{"compound": "tin monoarsenide", "space_group": "#225", "system": "same cell size and shape as SnSb", "method": "PET-OMat-S (machine-learned potential)", "G_Hill [GPa]": 22.37, "VRH Young's modulus [GPa]": 50.00, "stiffness matrix element C11 [GPa]": 58.57, "stiffness matrix element C12 [GPa]": 3.42, "stiffness matrix element C44 [GPa]": 19.44, "Poisson's ratio (Hill)": 0.118}
{"compound": "Nb₅ZrCN₅", "space_group": "#156", "method": "PET-OMat-S (machine-learned potential)", "G_Hill [GPa]": 155.0, "VRH Young's modulus [GPa]": 396.2, "stiffness matrix element C11 [GPa]": 512.8, "stiffness matrix element C12 [GPa]": 198.1, "stiffness matrix element C13 [GPa]": 172.3, "stiffness matrix element C33 [GPa]": 563.3}
{"compound": "Pb₆C₅Ge", "space_group": "#25", "method": "PET-OMAD-S (machine-learned potential)", "G_Hill [GPa]": 42.36, "VRH Young's modulus [GPa]": 107.8, "Poisson's ratio (Hill)": 0.272, "speed of sound (longitudinal, polycrystalline) [km/s]": 3.776, "polycrystalline transverse sound velocity [km/s]": 2.113, "Debye temperature from elastic constants [K]": 257.7}
{"compound": "sphalerite zinc telluride", "method": "DFT-PBEsol", "G_Hill [GPa]": 24.48, "VRH Young's modulus [GPa]": 63.36, "stiffness matrix element C11 [GPa]": 72.47, "stiffness matrix element C12 [GPa]": 40.73, "stiffness matrix element C44 [GPa]": 32.74, "experiment": "shear modulus 23.5 GPa, Young's modulus 61.1 GPa, C11 71.5 GPa (cubic, single crystal, 298 K), C12 40.78 GPa (cubic, single crystal, 298 K, constant E), C44 31.2 GPa (300 K)"}